the reaction NHN* → NH* + N* on Rh(100) by r2SCAN+rVV10//rev-vdW-DF2 (remark: the same calculation in rev-vdW-DF2 missed its lab check) → reaction barrier measured from the adsorbed reactant 0.88 eV
wurtzite GaN [No. 186], point defect Os_Ga, charge 0, spin 1/2, about Cs symmetry, nucleus: Ga with 4 N at 1.95 to 1.96 Å, 3.19 Å from the atom with the most spin, mean of 2 alike by PBEsol on HSE06 geometries (remark: the isotropic part lacks core polarization) → ⁶⁹Ga isotropic hyperfine coupling 6.40 MHz, Ga-69 dipolar hyperfine constant A_dip (A∥ = A_iso + 2A_dip) -0.72 MHz
Si-O bond breaking by HF₂⁻(aq) in SiO₂ modeled as a SiF₃-OSi(OH)₃ cluster, with 6 extra explicit water molecules and 1 M etchant, via an associative route by LC-ωPBE-D3(BJ)/SMD//B3LYP-D4 (remark: this method missed its lab check) → ΔG(TS4) vs. separated reactants (Si–O cleavage, 25 °C) -17.9 kJ/mol, Gibbs energy ΔG of the post-reactive complex relative to the reactants at infinite separation (25 °C) -46.4 kJ/mol
a-SiO₂ (4.1 Si-CH₃/nm²), etch step (*O)2Si(CH3)2 + HF(g) + NH3(g) → (*O)SiF(CH3)2 + *OH + NH3(g) (HF breaking the Si-O back bond, with NH3 as the proton's relay), cleavage of the 1.64 Å bond of the Si initially coordinated by O at 1.64 and 1.65 Å and C at 1.84 and 1.85 Å, cell area 1.45 nm² by r2SCAN+rVV10 (remark: not checked against measurements; a better way to the gas may need less; may include the release of crowding strain; one patch of a glass that a learned potential made; one site of one small amorphous model) → E_des of the gaseous product 0.67 eV
4H-SiC with SiO₂ films on its polar faces (model 4), Si atom (bonded to 4 C at 1.87 to 1.92 Å; 2.9 Å from the defect's centre; 3.2 Å into the 4H-SiC from the interface at the Si face (0001) of 4H-SiC) at a regular C-C bond with added O (charge 0; 0.5 Å into the 4H-SiC from the interface at the Si face (0001) of 4H-SiC) in a stack by HSE06 ΔSCF (remark: atoms' shifts narrowly missed their lab check; one small model of the interface; a bond of the stack has broken; the named bond stays whole, and another breaks; the frozen core made Si's shifts 12% too large in test molecules) → Si 2p binding energy minus its average over interior sites of the 4H-SiC without the defect 0.01 eV
oxidative addition (OA) saddle point of the gas-phase reaction RhH(PF₃)₃ + H₂O → RhH₂(OH)(PF₃)₃, via the spin-singlet route by ωB97X-D3(BJ) → breaking oxygen–hydrogen bond distance 1.52 angstrom, bond order (Mayer) of the O–H bond undergoing cleavage 0.26, Rh···O separation in the nascent bond 2.13 angstrom, forming-bond Rh-O Mayer BO 0.63, Rh···H separation in the nascent bond 1.59 angstrom, forming-bond Rh-H Mayer BO 0.66
MgZnO₂, Pmc2₁ phase, with 6.25% of Mg replaced by In (1.3 × 10^21 cm^-3), long-range-ordered alloy, regularly spaced neutral dopants, constrained to the pristine r2SCAN cell, no SO coupling by TASK on r2SCAN geometries (remark: the same calculation in HSE06 missed its lab check; the mass is rough, as the band is strongly mixed) → m*_opt (electrons) 0.577 m_0, unscreened plasma frequency 1.78 eV
the reaction WCl6* → WCl5* + Cl* on Si-terminated tetragonal WSi2(112) precovered with 7.2 H per nm², 1.24 nm² cell by harmonic transition-state theory on RPBE//rev-vdW-DF2 (remark: the layer rearranges into a higher form than its reference, and a lower one may exist; any barrier to entering the layer is left out; no saddle, and the path may rise further; may be too fast, as any rise to the separated fragments isn't counted) → log10 γ (reaction probability per gas-phase collision with the surface, no blocking by the layer, 300 °C) 0.0
reaction Ni(Me-amd)2* + H* → Ni(Me-amd)* + HMe-amd* on Al/Ni-terminated NiAl(110) precovered with 11.0 H per nm², 1.64 nm² cell, HMe-amd: N,N'-dimethylacetamidine, Me-amd: N,N'-dimethylacetamidinate by rev-vdW-DF2 (remark: this method missed its lab check on clean surfaces' barriers; the barrier may be far too high, as the path may not begin at the reactant's lowest pose; the surface itself rearranges; the layer rearranges into a higher form than its reference, and a lower one may exist; the path's real top is probably higher; the barrier may be too low, as DFT didn't follow the whole path; a lower path may have been missed; only an estimate, as no saddle converged) → activation energy relative to the separately adsorbed reactants 2.41 eV
CH3CHCH2 adsorbed on Al-terminated D023-ZrAl3(110) by rev-vdW-DF2 → nearest surface Al distance from adsorbate C 2.00 angstrom, maximum C-H bond length within the adsorbate 1.11 angstrom, r(C–C) within the adsorbate 1.53 angstrom
Pd₂Si [No. 189], Fe₂P-type crystal, [101̄0] tensile test, cell otherwise free to relax by DFT (r2SCAN) (remark: past the first instability in r2SCAN) → smallest Christoffel matrix eigenvalue ρv² over all directions at 5% tensile strain 11.6 GPa, smallest Christoffel matrix eigenvalue ρv² over all directions at 7.5% tensile strain 3.8 GPa, smallest Christoffel matrix eigenvalue ρv² over all directions at 12.5% tensile strain -1.3 GPa, smallest Christoffel matrix eigenvalue ρv² over all directions at 20% tensile strain -60.8 GPa, smallest Christoffel matrix eigenvalue ρv² over all directions at 30% tensile strain -305.1 GPa, smallest Christoffel matrix eigenvalue ρv² over all directions at 47.5% tensile strain -63.2 GPa
Sn_3 supported on β-Si₃N₄ (101̄0) with 4.5 NH₂ per nm² and 4.5 NH per nm², lowest in energy among the heaped or upright isomers by r2SCAN+rVV10 (remark: may include a change of the surface itself) → shortest Sn-Sn distance in the cluster 2.73 angstrom, minimum distance to surface N atoms 2.35 angstrom, net Bader charge of the cluster -0.11 e, net spin magnetisation of the cluster by Hirshfeld partitioning 0.0 μ_B, metal–support adhesion energy of the whole cluster, with the free cluster held in its adsorbed shape (positive if bound) 1.11 eV